{"compound": "hcp Ru(0001) under a thin melt-quenched SiC layer", "system": "layer of 43 atoms per nm², mean of 2 samples, 101 Å² surface cell", "method": "r2SCAN + Boltzmann transport", "remark": "this method missed its lab check; a learned potential made the layer", "surface diffuseness 1 − p (0 = fully specular)": 0.613, "(ρ_film − ρ0)·t/2 for a thick film with two identical surfaces [μΩ cm nm]": 4.38}
{"compound": "amorphous In-Zn-O with In:Zn = 5:1", "system": "O atom (bonded to 3 In; 3.01 Å from the defect) at interstitial H (charge -1; as a hydroxyl; nearest metals In at 2.6 Å, In at 2.7 Å, In at 2.8 Å, In at 2.9 Å and In at 2.9 Å)", "method": "r²SCAN", "remark": "such values missed their lab check; a learned potential made the glass; it may ionize in a larger cell; metals trap two of the electrons, and in HSE06 such forms are almost never as stable as charge +1; includes a lasting rearrangement of the glass", "oxygen-17 quadrupolar coupling C_Q [MHz]": 5.10, "quadrupolar asymmetry parameter ηQ": 0.46}
{"compound": "initially bare Si0.5Ge0.5(100), with buckled dimers (p(2×2)), after adsorbing 8.2 Br per nm²", "system": "periodic surface cell, 1.23 nm² in area", "method": "r2SCAN+rVV10", "remark": "a rebuilt layer, which a real surface needn't reach; from a provisional projection; one random arrangement of the alloy", "average ICOHP of intact back bonds to Ge and Si before modification, for surface Si that bonds to 1 added Br [eV]": -5.83, "average ICOHP of intact back bonds to Ge and Si after modification, for surface Si bonded to 1 added Br [eV]": -5.38}
{"compound": "otherwise H-saturated 4H-SiC(11-20)", "system": "reaction SiH3* → SiH2* + H* (decomposition of an adsorbed fragment; the group's H moves to a surface C atom that is bonded to its site) at two bonded surface atoms (Si-SiH3 and bare C), slab model with a 1.07 nm² lateral cell", "method": "rev-vdW-DF2//r2SCAN+rVV10", "remark": "r2SCAN+rVV10 missed its lab check on barriers", "energy barrier [eV]": 1.09, "reverse activation barrier Ea(rev) [eV]": 1.65}
{"compound": "Ruddlesden-Popper Sr5Ti4O13", "system": "stress-free", "method": "GGA-PBEsol", "remark": "not checked against measurements", "energy relative to 4 perovskite SrTiO3 + 1 rock-salt SrO [meV per formula unit]": -249.3}
{"compound": "gaseous Ir(acac)3", "system": "name: tris(acetylacetonato)iridium", "method": "ωB97X-D3(BJ)", "zero-point energy [eV]": 9.369}
{"compound": "amorphous InGaZnO4 with a low mass density of 4.75 g cm⁻³", "system": "O atom (bonded to 2 In and 1 Zn; 3.38 Å from the defect) at an O vacancy holding two H (charge +2; as one H on metal and a hydroxyl; the missing O was bonded to 2 In and 1 Ga; nearest metals Ga at 1.7 Å, In at 2.0 Å, In at 2.4 Å, Ga at 3.3 Å and Zn at 3.8 Å)", "method": "r²SCAN", "remark": "such values missed their lab check; a learned potential made the glass", "oxygen-17 quadrupolar coupling C_Q [MHz]": 3.91, "quadrupolar asymmetry parameter ηQ": 0.75}
{"compound": "Ti(11-24) surface", "space_group": "P63/mmc, no. 194", "system": "vicinal to (0001), no surface reconstruction", "method": "LDA on rescaled PBEsol geometries", "remark": "not checked against measurements", "surface formation energy [J m⁻²]": 2.38, "expt.": "Ti (phase not stated): mean surface energy 1.69 J/m² (at the melting point)"}